Computed values

* Co5 Sb5 V4 (I-4), (110) surface plane, Co-terminated, with VSb beneath: r2SCAN E_vac − EF 4.26 eV
* Co5Ga (C2/m), (001) surface, ending in Co2Ga over 3 Co: r2SCAN E_vac − EF 4.73 eV
* Pa3 Sb4 (I-43d), (211) surface plane, Sb-terminated, with Pa beneath: r2SCAN+rVV10 E_vac − EF 4.18 eV
* B10 Co1 Y2 (Pbam), (100) surface plane, terminated by half a layer of YB2, with B beneath: r2SCAN E_vac − EF 4.64 eV
* N1 Ta3 Zr3 (Fd-3m), (110) surface plane, terminated by 2 Zr, with TaN beneath: r2SCAN E_vac − EF 3.54 eV
* Cu1 Ge2 Hf1 (P4/nmm), (100) surface plane, Cu1 Ge2 Hf1-terminated, with Cu1 Ge2 Hf1 beneath: r2SCAN E_vac − EF 4.48 eV
* Ge2 Li3 Na1 (Pnma), (001) surface plane, Li-terminated, with Li beneath: r2SCAN E_vac − EF 2.91 eV
* PrPdZn (P-62m), (11-21) surface, ending in PdZn over Pr: r2SCAN E_vac − EF 3.55 eV